DFT results

Calculations on a vanadium atom occupying a lanthanum lattice site in hexagonal La2O3 (spin state with total moment 1 μB for defect charge +1 and 2 μB for defect charge 0) with r²SCAN (remark: such barriers missed their lab check, and real ones can be far lower) yield an Eb (Marcus), electron capture, q = +1 of 0.04 eV.
Calculations on a gallium atom occupying an indium lattice site neighboring an indium vacancy (Ga_In–V_In) in bixbyite In2O3 (first In site 6-coordinate by O, mean 2.19 Å, second In site 6-coordinate by O, mean 2.19 Å, spin-only moments 1 μB (charge 0) and 0 μB (charge -1)) with r²SCAN (remark: a lower electronic state was found; the host also self-traps holes; such barriers missed their lab check, and real ones can be far lower) yield a ΔEb for h⁺ capture (Marcus), initial charge state -1 of 0.03 eV.
Calculations on a magnesium atom occupying a hafnium lattice site neighboring a titanium atom occupying a hafnium lattice site (Mg_Hf–Ti_Hf) in monoclinic HfO2 [P21/c] (spin state with total moment 1 μB for defect charge -1 and 0 μB for defect charge -2) with DD-r²SCAN (remark: one charge is never the lowest (negative U); from an extrapolated curve; such barriers missed their lab check, and real ones can be far lower) yield an Eb (Marcus), electron capture, q = -1 of 2.32 eV.
With HSE, we obtain for nitrogen at an interstitial site (N_i) in monoclinic ZrO2 [P21/c] (spin state with total moment 0 μB for defect charge -1 and 1 μB for defect charge -2) (remark: a lower electronic state was found; one charge is never the lowest (negative U); one vibration describes it poorly; the host also self-traps holes; from an extrapolated curve; such barriers missed their lab check, and real ones can be far lower) a ΔEb for h⁺ capture (Marcus), initial charge state -2 of 0.18 eV.
With r²SCAN, we obtain for a silver atom occupying an indium lattice site (Ag_In) in InP (spin state with total moment 2 μB for defect charge 0 and 1 μB for defect charge -1) (remark: such barriers missed their lab check, and real ones can be far lower) an Eb (Marcus), electron capture, q = 0 of 1.54 eV and a ΔEb for h⁺ capture (Marcus), initial charge state -1 of 0.10 eV.
With DD-r²SCAN, we obtain for a phosphorus atom occupying a silicon lattice site neighboring hydrogen at an interstitial site (P_Si–H_i) in α-quartz SiO2 [P3221] (spin-polarized, total moment 1 μB at charge state +1 and 0 μB at charge state 0, not the lowest-energy structure but a metastable one at charge state 0) (remark: it has rearranged away from the named sites; one charge is never the lowest (negative U); one vibration describes it poorly; such barriers missed their lab check, and real ones can be far lower) an Eb (Marcus), electron capture, q = +1 of 1.90 eV and a ΔEb for h⁺ capture (Marcus), initial charge state 0 of 0.76 eV.
With DD-r²SCAN, we obtain for a magnesium atom occupying a boron lattice site (Mg_B) in h-BN (spin state with total moment 2 μB for defect charge +1 and 1 μB for defect charge 0) (remark: it has rearranged away from the named sites; such barriers missed their lab check, and real ones can be far lower) a ΔEb for h⁺ capture (Marcus), initial charge state 0 of 0.30 eV.
Calculations on C on O's site in HfZrO4 [Pc] (on the O site with 2 Hf + 2 Zr neighbours at a mean 2.19 Å, and after taking an electron on the O site with 2 Hf + 2 Zr neighbours at a mean 2.19 Å, net spin 0 μB at charge +4 and 1 μB at charge +3, in a metastable form at charge +3) with DD-r²SCAN (remark: it has rearranged away from the named sites; the host also self-traps holes; from an extrapolated curve; such barriers missed their lab check, and real ones can be far lower) yield a ΔEb for h⁺ capture (Marcus), initial charge state +3 of 2.16 eV.
With DD-r²SCAN, we obtain for a vacancy of Ge in alpha-quartz GeO2 [P3121] (net spin 0 μB at charge 0 and 1 μB at charge -1, in a metastable form at charge 0) (remark: a lower electronic state was found; it has rearranged away from the named sites; one charge is never the lowest (negative U); one vibration describes it poorly; the carrier changes its orbital on the way; from an extrapolated curve; such barriers missed their lab check, and real ones can be far lower) an Eb (Marcus), electron capture, q = 0 of 0.11 eV and a ΔEb for h⁺ capture (Marcus), initial charge state -1 of 0.02 eV.
Calculations on a nickel atom occupying a titanium lattice site (Ni_Ti) in rutile TiO2 [P42/mnm] (spin state with total moment 1 μB for defect charge +1 and 0 μB for defect charge 0) with HISS (remark: one charge is never the lowest (negative U); the spin is unsure; the same atoms are lower as another defect; a lower electronic state was found; depends on the cell's size; from an extrapolated curve; such barriers missed their lab check, and real ones can be far lower) yield an Eb (Marcus), electron capture, q = +1 of 0.80 eV.
Calculations on a gallium atom occupying an aluminum lattice site neighboring an oxygen vacancy (Ga_Al–V_O) in α-Al2O3 [R-3c] (spin state with total moment 1 μB for defect charge +1 and 0 μB for defect charge 0) with DD-r²SCAN (remark: one charge is never the lowest (negative U); such barriers missed their lab check, and real ones can be far lower) yield an Eb (Marcus), electron capture, q = +1 of 1.90 eV, a hole capture barrier Eb (classical, CCD, initial charge state q = 0) of 1.15 eV and a ΔEb for h⁺ capture (Marcus), initial charge state 0 of 0.80 eV.
With r²SCAN, we obtain for a magnesium atom occupying a silicon lattice site neighboring a carbon self-interstitial (Mg_Si–C_i) in 4H-SiC [P63mc] (k configuration on the Si sublattice, M(q = 0) = 0 μ_B, M(q = -1) = 1 μ_B) (remark: other motions may carry the capture; such barriers missed their lab check, and real ones can be far lower) an Eb (Marcus), electron capture, q = 0 of 0.07 eV.
Calculations on a magnesium atom occupying a gallium lattice site neighboring a gallium vacancy (Mg_Ga–V_Ga) in beta-Ga2O3 [C2/m] (on Ga bonded to 4 O at 1.84 Å on average and Ga bonded to 6 O at 2.00 Å on average, magnetization 2 μB per cell at charge -2 and 1 μB per cell at charge -3, not the lowest-energy form at charge -2) with HISS (remark: the pair isn't bound at some charges; an unsure charge correction; the host also self-traps holes; its two charges lie on unlike sites; such barriers missed their lab check, and real ones can be far lower) yield a ΔEb for h⁺ capture (Marcus), initial charge state -3 of 0.12 eV.
Calculations on Cu on Y's site in cubic Y2O3 [Ia-3] (on the Y site with 6 O neighbours at a mean 2.28 Å, net spin 1 μB at charge +1 and 2 μB at charge 0, in a metastable form at charge 0) with HSE (remark: such barriers missed their lab check, and real ones can be far lower) yield an Eb (Marcus), electron capture, q = +1 of 2.41 eV.
With DD-r²SCAN, we obtain for arsenic on a lattice site neighboring chlorine at an interstitial site (As_Si–Cl_i) in Si (spin-polarized, total moment 1 μB at charge state +1 and 0 μB at charge state 0, not the lowest-energy structure but a metastable one at charge state 0) (remark: one charge is never the lowest (negative U); other motions may carry the capture; one vibration describes it poorly; such barriers missed their lab check, and real ones can be far lower) a ΔEb for h⁺ capture (Marcus), initial charge state 0 of 0.30 eV.
Calculations on a tin atom occupying a gallium lattice site neighboring an indium vacancy (Sn_Ga–V_In) in InGaZnO4 [P2/m] (ordered cation arrangement, at the In site with 6 O nearest neighbours, mean distance 2.19 Å, net magnetization 1 μB in charge state -1 and 0 μB in charge state -2) with HSE (remark: the same atoms are lower as another defect; from an extrapolated curve; such barriers missed their lab check, and real ones can be far lower) yield an Eb (Marcus), electron capture, q = -1 of 0.10 eV, a hole capture barrier Eb (classical, CCD, initial charge state q = -2) of 0.01 eV and a ΔEb for h⁺ capture (Marcus), initial charge state -2 of 0.00 eV.
Calculations on a tin atom occupying a gallium lattice site neighboring an arsenic vacancy (Sn_Ga–V_As) in GaAs (spin-polarized, total moment 1 μB at charge state +1 and 0 μB at charge state 0, not the lowest-energy structure but a metastable one at charge state +1) with HISS (remark: one charge is never the lowest (negative U); one vibration describes it poorly; other motions may carry the capture; such barriers missed their lab check, and real ones can be far lower) yield an Eb (Marcus), electron capture, q = +1 of 0.05 eV.
Calculations on an antimony atom occupying a boron lattice site (Sb_B) in cubic BAs [F-43m] (spin state with total moment 0 μB for defect charge +2 and 1 μB for defect charge +1) with r²SCAN (remark: such barriers missed their lab check, and real ones can be far lower) yield an Eb (Marcus), electron capture, q = +2 of 1.43 eV, a hole capture barrier Eb (classical, CCD, initial charge state q = +1) of 0.86 eV and a ΔEb for h⁺ capture (Marcus), initial charge state +1 of 1.04 eV.
Calculations on a nitrogen self-interstitial (N_i) in AlN (spin state with total moment 1 μB for defect charge +2 and 2 μB for defect charge +1) with r²SCAN (remark: one charge would lose its carrier to a band; from an extrapolated curve; such barriers missed their lab check, and real ones can be far lower) yield a ΔEb for h⁺ capture (Marcus), initial charge state +1 of 0.24 eV.
Calculations on a germanium atom occupying a cadmium lattice site (Ge_Cd) in CdTe (spin state with total moment 0 μB for defect charge +2 and 1 μB for defect charge +1) with r²SCAN (remark: such barriers missed their lab check, and real ones can be far lower) yield an Eb (Marcus), electron capture, q = +2 of 0.29 eV, a hole capture barrier Eb (classical, CCD, initial charge state q = +1) of 0.00 eV and a ΔEb for h⁺ capture (Marcus), initial charge state +1 of 0.01 eV.
With r²SCAN, we obtain for a phosphorus atom occupying an oxygen lattice site (P_O) in tetragonal rutile SnO2 (spin-polarized, total moment 0 μB at charge state +7 and 1 μB at charge state +6, not the lowest-energy structure but a metastable one at charge state +6) (remark: it has rearranged away from the named sites; one charge is never the lowest (negative U); an unsure charge correction; from an extrapolated curve; such barriers missed their lab check, and real ones can be far lower) an Eb (Marcus), electron capture, q = +7 of 0.19 eV and a ΔEb for h⁺ capture (Marcus), initial charge state +6 of 0.04 eV.
Calculations on an oxygen atom occupying a nitrogen lattice site neighboring hydrogen at an interstitial site (O_N–H_i) in β-Si3N4 (N site with Si coordination number 3 and average bond distance 1.74 Å, supercell moment 0 μB for charge -2, 1 μB for charge -3, metastable atomic arrangement for charge -2) with HSE (remark: it has rearranged away from the named sites; one charge is never the lowest (negative U); the pair isn't bound at some charges; from an extrapolated curve; such barriers missed their lab check, and real ones can be far lower) yield an Eb (Marcus), electron capture, q = -2 of 0.22 eV.